Computed values

| Formula | System | Theory | Remark | Lower limit of the log10 uptake rate ratio (H-terminated Si/SiO$_2$) at 150 °C | Upper-bound log10 relative uptake rate on H-passivated Si with respect to SiO$_2$ at 150 °C |
|---|---|---|---|---|---|
| (2×1)-reconstructed Si(100) with each dimer atom capped by a single H compared with amorphous SiO$_2$ bearing 4.1 OH/nm² | initial uptake of (2,4-dimethylpentadienyl)(ethylcyclopentadienyl)ruthenium with no inhibitor, P$_{prec}$ = 10 Pa | transition-state theory on r²SCAN+rVV10 (no better than guessing on published processes) | this method missed its lab check on sticking probabilities; first steps on ideal surfaces, not a film's selectivity; one patch of a glass that a learned potential made; the limits are for a further step that takes 1 s or no time; the slab has a lower form; this approach missed its lab check on selectivity; uptake on SiO2 is rough | -16.9 | -9.2 |